Simulation summary

the gas-phase dissociative electron attachment e⁻ + Hdmae → CH2NMe2 + CH2OH⁻ (parent molecule: 2-dimethylaminoethanol) was studied in ωB97M-V//ωB97X-D3(BJ) (remark: not checked against measurements), where its thermochemical threshold energy at 0 K equals 3.56 eV. the reaction MoBr(CO)(g) + e⁻ → Mo(CO)⁺(g) + Br(g) + 2e⁻ was studied in ωB97M-V//ωB97X-D3(BJ) (remark: not checked against measurements), where its thermochemical threshold energy at 0 K equals 10.36 eV. the gas-phase dissociative ionization e⁻ + SnCl3(NHMe) → SnCl3⁺ + NHMe + 2 e⁻ was studied in r²SCAN-D4//ωB97X-D3(BJ) (remark: not checked against measurements), where its thermochemical threshold energy at 0 K equals 11.22 eV. Within ωB97M-V//ωB97X-D3(BJ), electron-impact ion-pair formation of Nb⁺ and F⁻ from gas-phase NbF (remark: not checked against measurements; an atom's spin-orbit lowering may be too small) is found to have a thermochemical threshold energy at 0 K of 9.13 eV. Within ωB97M-V//ωB97X-D3(BJ), the gas-phase dissociative electron attachment e⁻ + MoCl3(NCMe)2 → MoCl2(NCMe)2 + Cl⁻ (NCMe: acetonitrile) (remark: not checked against measurements) is found to have a thermochemical threshold energy at 0 K of -0.18 eV. electron-impact dissociative attachment of IrF(NH2) gas forming Ir(NH2) and F⁻ was studied in CCSD(T)//ωB97X-D3(BJ) (remark: not checked against measurements; a ground state's spin is unsure), where its thermochemical threshold energy at 0 K equals 1.41 eV. Within r²SCAN-D4//ωB97X-D3(BJ), the gas-phase dissociative ionization e⁻ + SiH(vinyl) → Si(vinyl)⁺ + H + 2 e⁻ (remark: not checked against measurements) is found to have a thermochemical threshold energy at 0 K of 9.97 eV. the gas-phase ion-pair formation e⁻ + NEt2 → CH3CH2NCH2⁺ + CH3⁻ + e⁻ (parent molecule: diethylaminyl radical) was studied in PBE0-D3(BJ)//ωB97X-D3(BJ) (remark: not checked against measurements), where its thermochemical threshold energy at 0 K equals 9.91 eV. the gas-phase dissociative ionization e⁻ + TiF2Cl2 → TiF2Cl⁺ + Cl + 2 e⁻ was studied in ωB97M-V//ωB97X-D3(BJ) (remark: not checked against measurements), where its thermochemical threshold energy at 0 K equals 13.16 eV. the gas-phase ion-pair formation e⁻ + Ru(EtCp)Me(CO)2 → Ru(EtCp)(CO)2⁺ (rearranged) + CH3⁻ + e⁻ was studied in ωB97M-V//ωB97X-D3(BJ) (remark: not checked against measurements), where its thermochemical threshold energy at 0 K equals 8.82 eV. Within CCSD(T)//ωB97X-D3(BJ), the gas-phase dissociative ionization e⁻ + MoCl2Br → MoCl2⁺ + Br + 2 e⁻ (remark: not checked against measurements) is found to have a thermochemical threshold energy at 0 K of 11.93 eV. Within B2GP-PLYP-D3(BJ)//ωB97X-D3(BJ), the gas-phase electron-impact dissociative ionization TiBr + e⁻ → Ti⁺ + Br + 2e⁻ (remark: not checked against measurements; includes a large, rough spin-orbit shift) is found to have a thermochemical threshold energy at 0 K of 10.47 eV. the gas-phase dissociative electron attachment e⁻ + SnCl4(SMe2) → SnCl3(SMe2) + Cl⁻ was studied in ωB97M-V//ωB97X-D3(BJ) (remark: not checked against measurements), where its thermochemical threshold energy at 0 K equals -0.16 eV. Within ωB97M-V//ωB97X-D3(BJ), the reaction AlFCl(g) + e⁻ → AlF⁺(g) + Cl(g) + 2e⁻ (remark: not checked against measurements) is found to have a thermochemical threshold energy at 0 K of 12.47 eV. the process Zn(O2CH)2(g) + e⁻ → Zn(O2CH)(g) + O2CH⁺(g, rearranged) + 2e⁻ was studied in PBE0-D3(BJ)//ωB97X-D3(BJ) (remark: not checked against measurements), where its thermochemical threshold energy at 0 K equals 11.94 eV. Within CCSD(T)//ωB97X-D3(BJ), the reaction SnH2(PH3)(g) + e⁻ → SnH(PH3)⁺(g) + H(g) + 2e⁻ (remark: not checked against measurements) is found to have a thermochemical threshold energy at 0 K of 9.09 eV.